Compound; Theory; Interface energy [J/m²]
RhGa on 4H-SiC(000-1); r²SCAN; 1.48